Task: estimate the HSE result for Al substituting for Sn in TaSn2 (I4/mcm) (1 in 16).
Answer: substitutional energy 0.06 eV

Task: estimate the HISS result for CrPt₅ (010) (Cmmm) (film thickness 5.8 Å) (remark: doubtful: it includes the strain energy of another functional's geometry).
Answer: specific surface energy 1.92 J/m2

Task: estimate the LDA result for AlB2-type VB₂ (P6/mmm).
Answer: electronic density of states near the Fermi level (within about 0.4 eV) 0.399 states/eV per atom

Q: What does r²SCAN give for Be₆NiZn (R3̄m)?
A: The electronic density of states near the Fermi level (within about 0.4 eV) is 0.189 states/eV per atom.

Task: estimate the r²SCAN result for a N_O center (next to 1 Hf and 2 Sn) in HfSn₂GeO₈ (P4̄m2) (site fraction 1/16).
Answer: M_tot per cell 0.999 μB and largest on-site spin moment 0.597 μB

Task: estimate the r²SCAN result for Cu substituting for Ag (6-fold site) in Ag5Se4 (I4/m) (1 in 15).
Answer: substitutional energy -0.18 eV

Q: What does MACE-MPA-0 (machine-learned potential) give for NbMo₆ (R3̄)?
A: The lowest optical phonon frequency at Γ (imaginary shown as negative) is 160.0 cm-1.

Task: estimate the r2SCAN+D3(BJ) result for a Br_Se center in NbSn₄S₈Se₂ (P3̄m1) (site fraction 1/6) (remark: doubtful: the cells may differ in a second way, such as a distortion that only some of them made, so their differences needn't come from the stated change).
Answer: substitutional energy -0.26 eV

Q: What does r²SCAN give for Ti3Pt4Bi4 (I-42m)?
A: The calculated electronic band gap is 0.48 eV.

Task: estimate the r2SCAN+SOC result for VWPd₄ (110) (P4/mmm) (film thickness 7.7 Å).
Answer: electronic density of states near the Fermi level (within about 0.2 eV) 0.921 states/eV per atom

Q: What does MACE-MPA-0 (machine-learned potential) give for Ti₄C₃O (112̄0) (R3̄m) (film thickness 4.6 Å)?
A: The specific surface energy is 3.24 J/m2.

Q: What does r2SCAN+rVV10 give for a La_Ba center (6-fold site) in Ba₃Cr₂O₈ (R3̄m) (site fraction 1/6)?
A: The spin polarization near the Fermi level is 99.96 %, the M_tot per cell is 5 μB and the largest on-site spin moment is 1.248 μB.

Q: What does r2SCAN+rVV10 give for Fe₂Co (112̄0) (P3̄m1) (film thickness 7.9 Å)?
A: The calculated electronic band gap is 0.00 eV.

Task: estimate the r²SCAN result for Ti₄C (101̄1) (R3̄m) (film thickness 7.7 Å).
Answer: mean nearest-neighbor separation 2.341 Å, z_max − z_min of the slab's atomic positions 6.700 Å and minimum nearest-neighbour distance 2.024 Å

Q: What does PET-OMAD-S (machine-learned potential) give for the (100) surface of TaGeSb (P4/nmm) (9.3 Å film)?
A: The specific surface energy is 1.63 J/m2.

Task: estimate the WC result for a Nb_Mg center in post-perovskite MgGeO₃ (site fraction 1/6) (remark: doubtful: the moment doesn't fit the electron count, so bands are partly filled on this k-mesh).
Answer: M_tot per cell 1.835 μB and largest on-site spin moment 1.301 μB